Computed values

regular Si-N bond at the nitrogen-treated SiO₂/4H-SiC interface, polar faces, 0.3 Å into the amorphous SiO2 from interface 1, the Si face, (0001), of 4H-SiC against nitrided SiO2, total charge 0, reaction: Si-N + HF → Si-F + H-N | RPBE (remark: one path at one site in one model; an end point may not be fully relaxed; more than one step, with one saddle converged; not checked against measurements) | energy of the transition state relative to the neutral site alone and HF in the gas: 2.31 eV